compound & space group & case & theory & remark & result \\
\hline
(001)-oriented InZnSr3 surface & Cmcm, #63 & 5.6-Å-thick slab & r2SCAN+D3(BJ)-ATM+SOC & - & mean density of states in a window of roughly ±0.2 eV centred on EF 0.676 states/eV per atom \\
(0001)-oriented Rh3Ta surface & P63/mmc, #194 & 6.6-Å-thick slab & r2SCAN+SOC & - & mean density of states in a window of roughly ±0.2 eV centred on EF 1.065 states/eV per atom \\
(001)-oriented CoNbSi surface & P4/nmm, #129 & 6.2-Å-thick slab & vdW-DF-cx & - & mean density of states in a window of roughly ±0.2 eV centred on EF 0.755 states/eV per atom \\
(001)-oriented CuAu8 surface & I4/mmm, #139 & 5.9-Å-thick slab & r²SCAN & doubtful & mean density of states in a window of roughly ±0.2 eV centred on EF 0.354 states/eV per atom \\
ReMoS3Se & P2/m, #10 & two-dimensional crystal, 4-layer & HSE06+D3(BJ) & - & mean density of states in a window of roughly ±0.2 eV centred on EF 0.396 states/eV per atom \\
Ag2AuPt & Pmm2, #25 & - & r2SCAN+D3(BJ)-ATM+SOC & - & mean density of states in a window of roughly ±0.2 eV centred on EF 0.348 states/eV per atom; Fermi-surface average of vF 7.737 10⁵ m/s \\
(11-20)-oriented ZnNiPdSr surface & R3m, #160 & 8.5-Å-thick slab & N12 & - & mean density of states in a window of roughly ±0.2 eV centred on EF 0.446 states/eV per atom \\
Co2Mo & Cmcm, #63 & - & r²SCAN & - & mean density of states in a window of roughly ±0.2 eV centred on EF 1.021 states/eV per atom \\
(110)-oriented CuCo2Nb surface & Fm-3m, #225 & 4.1-Å-thick slab & vdW-DF2 & - & mean density of states in a window of roughly ±0.2 eV centred on EF 1.059 states/eV per atom \\
(10-10)-oriented In3Au2IrY3 surface & P-62m, #189 & 19.8-Å-thick slab & vdW-DF-C09 & - & mean density of states in a window of roughly ±0.2 eV centred on EF 0.752 states/eV per atom \\
(0001)-oriented Ni2Fe2Mn surface & R-3m, #166 & 8.0-Å-thick slab & r2SCAN+rVV10 & - & mean density of states in a window of roughly ±0.2 eV centred on EF 0.971 states/eV per atom; spin polarization around the Fermi energy -62.93 %; highest spin moment of any atom 3.732 Bohr magnetons \\
(100)-oriented AlAgZr surface & I4mm, #107 & 10.6-Å-thick slab & r²SCAN & - & mean density of states in a window of roughly ±0.2 eV centred on EF 0.703 states/eV per atom \\